Simulation summary

r2SCAN+rVV10 run on clean Si(001)-2×1, band of the bend of SiH bonded to B, C and two Si (the higher in wavenumber of 2 such; one mode per cell) at the reacting site after the step BH3(g) → BH2* + H* (at the two atoms of one dimer (bare Si and bare C)), 2.4 nm² cell (remark: not checked against measurements; the product may have lower forms) finished: infrared intensity per cell for polarization perpendicular to the surface = 0.2 km/mol
LAK on r2SCAN geometries run on amorphous indium-zinc oxide (1:3 In:Zn), hydroxyl's O at interstitial H (charge -1; with two electrons trapped on metals) (remark: such values missed their lab check; a learned potential made the glass; most sites may ionize in a larger cell; most sites include a lasting rearrangement of the glass; most sites are probably less stable than at charge +1) finished: unsigned ¹⁷O QCC (C_Q), avg. of 29 sites = 5.36 MHz, min abs(C_Q) of ¹⁷O over 29 sites = 2.06 MHz, highest absolute value of C_Q(¹⁷O) across 29 sites = 7.55 MHz, 1σ scatter of absolute ¹⁷O C_Q values over 29 sites = 1.31 MHz, mean absolute ¹⁷O NQCC (C_Q) for the 3 sites with a first coordination shell of 2 In and 1 Zn = 4.87 MHz, mean absolute ¹⁷O NQCC (C_Q) for the 14 sites with a first coordination shell of 1 In and 2 Zn = 5.18 MHz
r2SCAN ΔSCF on r2SCAN+rVV10 geometries run on clean m-HfO2(-111), surface O atom (bonded to 2 Hf, and to Ti of the adsorbate; 0.2 Å above the adsorbate-free surface's top heavy atom) beside reacted TiI4 (split into I3Ti (on Hf and O) and I (on Hf)), at a coverage of 0.76/nm² (remark: its lab check passed, but had no case like this; other products may be lower) finished: O 1s core-level binding energy (CLBE, from the surface's pre-adsorption vacuum level, aligned to one measured peak) = 536.15 eV, O 1s CLS relative to the substrate component = 0.66 eV, initial-state O 1s chemical shift referenced to the substrate signal = 0.94 eV, final-state component of the O 1s CLS (referenced to the substrate line) = -0.28 eV
r2SCAN+rVV10 run on hydroxylated anatase TiO2(001) slab with 4.7 terminally bound OH per nm² of surface, N atom (in C7H20NSi, which has no bond to the surface; bonded to H, 2 C and Si; donating an H bond to O) of reacted SiMe3(NEt2) (turned into C7H20NSi (with H from the slab, with no bond to the surface)), at a coverage of 0.78/nm² (remark: the real surface's full reconstruction is left out; other products may be lower) finished: N–H bond length = 1.07 Å, N–C bond length = 1.50 Å, N–Si bond length = 1.86 Å, H···A contact length of the donated hydrogen bond (A = O) = 1.59 Å, height h above the top non-H atom of the adsorbate-free slab = 2.3 Å
rev-vdW-DF2 run on α-cristobalite SiO2(101) with 4.9 single silanols per nm², band of the O-H stretch of weakly hydrogen-bonded OH bonded to Si (the 2nd highest in wavenumber of 3 such; 2 modes per cell) at the reacting site after the step O-H* + HfCp2Cl2 → O-Hf(C5H5)2Cl* + HCl, 1.6 nm² cell (remark: not checked against measurements; the product may have lower forms) finished: infrared intensity per cell for polarization perpendicular to the surface = 17 km/mol
rev-vdW-DF2 run on SiHI3 adsorbed on the Co/Si termination of CoSi2(110) (remark: some starts fell apart, so it may be short-lived) finished: smallest bond length between I of the adsorbate and Co of the surface = 2.67 Å, longest I-Si bond length in the adsorbate = 2.50 Å, Si–H bond distance in the adsorbate = 1.49 Å
rev-vdW-DF2 run on elementary step CNH2* → CNH* + H* on the Al/Cu-terminated η2-CuAl(001) surface, with cell axes ordered b < c < a (remark: not checked against measurements) finished: surface reaction energy ΔE, each adsorbate in its own cell = 0.03 eV
hybrid DFT (HSE06) run on In vacancy near the heterointerface of In0.5Ga0.5As grown pseudomorphically on InP(001), 0.8 Å deep in InP from interface 1, site coordinated by 2 As and 2 P (remark: one site in one model; one charge is only metastable; the defect moves or rebonds away from this site; not converged with the cell's size; this method missed its lab check; includes rebonding) finished: configuration coordinate displacement ΔQ for the +3/+1 transition = 29.9 amu^½ Å
DFT (r2SCAN) run on Ti_Al at the Al-terminated θ-CuAl2(001)/TiN(001) coincidence interface, solute coverage 1 atom per 0.72 nm², 1:4 coincidence cell, 0° rotation, TiN strained 0.3% and 0.3% (remark: not checked against measurements; an idealized interface, with no sites tried inside the TiN) finished: energy to move a solute from a substitutional site in bulk CuAl2 to the CuAl2 fracture surface (negative if bound) = 0.15 eV
HSE06 on r2SCAN geometries run on amorphous indium-gallium oxide (1:2 In:Ga), O atom (bonded to 1 In and 2 Ga at 1.85 to 2.13 Å), sample 5, generated by quenching, no defect introduced (remark: such values missed their lab check; a learned potential made the glass) finished: electric quadrupole coupling constant C_Q of the O-17 nucleus = -5.25 MHz
DFT-PBEsol run on a 4-atom Mg cluster on bare ZrN(100), lowest form found, unreacted with the surface (remark: the same calculation in r2SCAN+rVV10 missed its lab check) finished: binding energy per atom relative to isolated adatoms (positive = bound) = 0.47 eV, detachment energy of one atom to an isolated adatom = 0.93 eV, energy per atom relative to the bulk metal = 0.18 eV, Eb = (E_slab + n E_atom − E_cluster/slab)/n = 1.54 eV, splitting energy into 2-atom + 2-atom adsorbed clusters = 1.02 eV
ωB97M-V/SMD//B3LYP-D4 with no outer waters run on aqueous conversion of [TiO(C2H3NO2)(OH)2]²⁻ (distorted square pyramidal, singlet, ligand bound by 1 O on N and 1 carbonyl O) to [TiO(C2H4NO2)(OH)3]²⁻ (octahedral, singlet, ligand bound by 1 O on N and 1 carbonyl O, protonated at amide N), balanced by liquid water; ligand, in any protonation state: acetohydroxamate (remark: not checked against measurements) finished: standard-state Gibbs free energy change (25 °C) = 28.0 kJ/mol
DFT (r2SCAN) run on amorphous Al2O3 (bare surface), recoil ejection of O from the surface, O knocked outward at 0° to the surface normal, no atom higher, 2 O-Al bonds to the substrate, 1.11 nm² supercell at 0 K (remark: not checked against measurements; a learned potential made the glass) finished: unrelaxed binding energy of O (cost of removal as a neutral atom, all atoms fixed) = 8.59 eV
r2SCAN + harmonic transition-state theory run on V_O near the GeO2/Ge(001) interface, 1.9 Å into the amorphous GeO2 from interface 1, total charge 0, reaction: Ge-Ge + H2O → Ge-OH + H-Ge (remark: one path at one site in one model; may include a change elsewhere in the stack; the products have a lower arrangement; only H's modes are counted, with one too many at the saddle; no tunnelling; not checked against measurements) finished: reverse H/D kinetic isotope effect at 125 °C = 0.7, reverse H/D kinetic isotope effect at 400 °C = 0.9
binary-encounter-Bethe (BEB) theory on G0W0 levels//ωB97X-D3(BJ) run on gaseous Zn(OMe)2, name: dimethoxozinc (remark: this method missed its lab check) finished: peak total electron-impact ionisation cross-section = 12.5 Å²
optB86b-vdW run on a bilayer of GaSe-type GaInTe2 (Te-Ga-In-Te from the bottom) in AbbA BccB stacking, sites lettered from the bottom, anions in capitals (remark: not checked against measurements) finished: Δφ (electrostatic potential in vacuum, above minus below) = -244.3 mV, interlayer shear mode frequency in the rigid-layer approximation = 13.0 cm-1, layer-breathing mode (LBM) frequency for rigid layers = 20.8 cm-1
harmonic transition-state theory on rev-vdW-DF2 run on the reaction BH2OC(CF3)(CHC(CF3)(O))* → BHOC(CF3)(CHC(CF3)(O))* + H* on Ir(211) (remark: this method missed its lab check on barriers; the barrier may be far too high, as the path may not begin at the reactant's lowest pose) finished: log₁₀(k_−1/s⁻¹), reverse step, per site with θ = 1 for each reacting adsorbate, T = 300 °C = 4.2
DFT (r2SCAN) run on titanium disilicide (TiSi2) (Fddd), substrate-free layer, 0.87 nm thick, parallel to the (111) plane, a the shortest and c the longest lattice parameter, 14-atomic-layer film, Si-terminated top and bottom by a cut 0.28 Å above the next Si layer, F coverage of 4.4 atoms/nm² as an ordered layer on the top face, temperature 300 K, transport direction [1-10] (remark: not checked against measurements; for the clean film: partly reconstructed from the ideal cut) finished: ballistic conductance relative to the clean film along the same crystal direction = 0.796
PBEsol ΔSCF on r2SCAN+rVV10 geometries run on AlN (10-10) face with all top aluminum sites singly occupied by OH and all top nitrogen sites singly occupied by hydrogen, surface O atom (bonded to H and Al, and to Si of the adsorbate; donating an H bond to O; level with the adsorbate-free surface's top heavy atom; one of 2 alike) beside intact adsorbed SiCl4, at a coverage of 1.08/nm² (remark: its lab check passed, but had no case like this; the surface is metastable, as it has a lower form; at best metastable, as a reacted form is lower) finished: O 1s core-level binding energy (CLBE, from the surface's pre-adsorption vacuum level, aligned to one measured peak) = 537.54 eV
DFT (r2SCAN) run on amorphous mixed oxide of indium, gallium and zinc in the atomic proportions 1:3:6, Zn atom (bonded to 3 O at 1.83 to 2.10 Å), sample 8, generated by quenching, no defect introduced (remark: such values missed their lab check; a learned potential made the glass; the sign means little, as η is near 1) finished: ⁶⁷Zn quadrupolar coupling constant C_Q = 49.7 MHz, asymmetry parameter of the nuclear quadrupole interaction = 0.94
RPBE//rev-vdW-DF2 run on Ru(0001) surface step HCOOH(a) → HCOO(a) + H(a) (1.9 MeCp/nm² preadsorbed), slab area 1.59 × 10⁻¹⁴ cm² per cell (remark: not checked against measurements) finished: surface reaction energy ΔE, each adsorbate in its own cell = -1.05 eV
ωB97X-D3(BJ) run on intermediate in the formation of PtF4I2 and HF from PtF5I and HI by vapor-phase protonolysis, triplet, whose only reacting bonds are the old Pt-F and the new H-F finished: α minus β electron population on the first reactant's atoms = 0.41
r2SCAN ΔSCF on r2SCAN+rVV10 geometries run on β-Si3N4(0001) termination carrying 6.0 NH2 + 6.0 NH per nm², Si atom (in a molecule with no bond to the surface; bonded to 3 O and C) of intact adsorbed SiPh(OMe)3, at a coverage of 0.67/nm² (remark: not checked against measurements) finished: core-level Si 2p3/2 binding-energy shift relative to Si bonded to 3 O and C in gaseous SiPh(OMe)3 = -0.53 eV, initial-state part of the Si 2p3/2 shift (relative to Si bonded to 3 O and C in gaseous SiPh(OMe)3) = 0.22 eV, final-state (screening) part of the Si 2p3/2 shift (relative to Si bonded to 3 O and C in gaseous SiPh(OMe)3) = -0.75 eV
B3LYP-D4/C-PCM run on third transition state in the aqueous cleavage of the Si-Si bond of Si(OH)3-SiH2F (a cluster model of silicon) by water, 3 further explicit waters, in pure water, associative path; at this point: 3 H transfers finished: Si–Si distance to the leaving group = 4.131 Å, abs(ν_imag) = 882 cm-1